r²SCAN on HSE06 geometries gives Al on Ga's site next to Li on Ga's site in β-Ga2O3 (space group C2/m) (charge 0, spin 1, on the Ga site with 4 O at a mean 1.84 Å and the Ga site with 6 O at a mean 2.00 Å, about C1 symmetry, nucleus: Ga with 4 O at 1.81 to 1.90 Å, 4.69 Å from the atom with the most spin) (remark: the isotropic part lacks core polarization; in a test radical the isotropic part was over 25% off the all-electron value) an isotropic ⁶⁹Ga hyperfine coupling a of -40.6 MHz and an axial ⁶⁹Ga hyperfine coupling b (A∥ = a + 2b) of 0.72 MHz.
r²SCAN ΔSCF gives the O atom (of those within 4 Å) whose 1s level changes most at an O vacancy (charge +2) in amorphous In-Ga-Zn-O (In:Ga:Zn = 3:1:1) (remark: not checked against measurements; a learned potential made the glass; some sites aren't minima in HSE06; some sites include a lasting rearrangement of the glass) a scatter (1σ) of the core-level O 1s binding-energy shift (over 34 sites) of 0.36 eV.
DD-PBE0 on HSE06 geometries predicts that Ga on Hf's site next to interstitial H in HfZrO4 (space group Pc) (polar orthorhombic phase, Hf and Zr in alternate (001) planes, charge -1, spin 1/2, about C1 symmetry, nucleus: Hf with 7 O at 2.05 to 2.25 Å, 3.39 Å from the atom with the most spin) (remark: this charge is never the stable one) has a net spin on the atom (in its Voronoi cell) of 0.003 electrons.
DD-r²SCAN predicts that Re on Si's site in zinc-blende SiGe (space group F-43m) (an ordered alloy, in its lowest form at each charge) (remark: not checked against measurements) has a transition level above valence band (0/-1) of 0.41 eV, a pressure coefficient of the transition level's height above the valence band (0/-1) of -4 meV/GPa and a pressure coefficient of the transition level's depth below the conduction band (0/-1) of -13 meV/GPa.